Calculated properties

At the rVV10 level, FeSi-type RuSi (+3% [001] uniaxial strain) shows a total energy per atom referenced to zero strain of 5.479 meV atom⁻¹ and a uniaxial stress σ (positive in tension) of 4.170 GPa. According to optB86b-vdW, In<sub>2</sub>Si<sub>2</sub>O<sub>7</sub> (space group No. 12) (-1.6% [010] uniaxial strain) has a total energy per atom referenced to zero strain of 1.259 meV atom⁻¹ and a uniaxial stress σ (positive in tension) of -1.991 GPa. At the r²SCAN level, Cd5ZnSSe5 (space group R3) (+1% biaxial strain in the (0001) plane) shows a total energy per atom referenced to zero strain of 1.544 meV atom⁻¹ and an avg. in-plane stress (+ = tension) of 0.900 GPa. At the rVV10 level, CdNa<sub>2</sub>STe (space group No. 156) (applied [1-100]–[0001] shear of +1.12%) shows a total energy per atom referenced to zero strain of 0.145 meV atom⁻¹ and a stress in shear of 0.157 GPa. At the HSE06 level, Al<sub>5</sub>As<sub>2</sub>Sb<sub>3</sub> (space group No. 166) (biaxial ε<sub>∥</sub> = -2%, (11-20) plane) (remark: doubtful) shows a total energy per atom referenced to zero strain of 5.681 meV atom⁻¹. At the CHGNet 0.3.0 (machine-learned potential) level, Bi<sub>5</sub>SbWO<sub>12</sub> (space group No. 1) (biaxial ε<sub>∥</sub> = +1.5%, (010) plane) shows a total energy per atom referenced to zero strain of 1.638 meV atom⁻¹ and an avg. in-plane stress (+ = tension) of 1.230 GPa. At the OFR2 level, PbCdF<sub>6</sub> (space group No. 148) (+3% biaxial strain in (0001), no Poisson relaxation) shows a total energy per atom referenced to zero strain of 1.940 meV atom⁻¹ and an avg. in-plane stress (+ = tension) of 1.031 GPa. According to GGA-PBEsol, ZnNa<sub>2</sub>KH<sub>5</sub> (space group No. 71) (biaxial ε<sub>∥</sub> = -0.5%, (001) plane) has a total energy per atom referenced to zero strain of 0.143 meV atom⁻¹ and an avg. in-plane stress (+ = tension) of -0.363 GPa. According to HSE12s, Al<sub>2</sub>PdIr<sub>2</sub>FeTi<sub>2</sub> (space group No. 115) (biaxial ε<sub>∥</sub> = -1%, (001) plane) (remark: doubtful) has a total energy per atom referenced to zero strain of 1.783 meV atom⁻¹ and an avg. in-plane stress (+ = tension) of -1.977 GPa. According to r²SCAN, Cd<sub>2</sub>CaCs<sub>2</sub>Se<sub>4</sub> (space group No. 12) (-3% biaxial strain in (010), no Poisson relaxation) has a total energy per atom referenced to zero strain of 11.20 meV atom⁻¹ and an avg. in-plane stress (+ = tension) of -1.983 GPa. According to GGA-PBEsol, Al<sub>2</sub>NP (space group No. 26) (-4.5% uniaxial deformation along [010], cell otherwise fixed) has a total energy per atom referenced to zero strain of 20.01 meV atom⁻¹ and a uniaxial stress σ (positive in tension) of -9.698 GPa. At the MACE-MPA-0 (machine-learned potential) level, BiCaS<sub>2</sub>Br (space group No. 12) (+3% biaxial strain in (010), no Poisson relaxation) shows a total energy per atom referenced to zero strain of 8.148 meV atom⁻¹ and an avg. in-plane stress (+ = tension) of 1.353 GPa. According to SevenNet-0 (machine-learned potential), SnCuAu<sub>2</sub> (space group No. 160) (biaxial ε<sub>∥</sub> = -1%, (10-10) plane) has a total energy per atom referenced to zero strain of 0.292 meV atom⁻¹ and an avg. in-plane stress (+ = tension) of -0.226 GPa. According to r²SCAN, AlN (+1% [0001] uniaxial strain) has a total energy per atom referenced to zero strain of 1.128 meV atom⁻¹ and a uniaxial stress σ (positive in tension) of 3.496 GPa. According to SOGGA11, GaIn<sub>3</sub>As<sub>3</sub>Sb (space group No. 6) (-1.5% [001] uniaxial strain) has a total energy per atom referenced to zero strain of 1.053 meV atom⁻¹ and a uniaxial stress σ (positive in tension) of -0.731 GPa. At the GFN1-xTB (tight binding) level, wurtzite SiC (+1% [11-20] uniaxial strain) shows a total energy per atom referenced to zero strain of 1.229 meV atom⁻¹ and a uniaxial stress σ (positive in tension) of 3.475 GPa.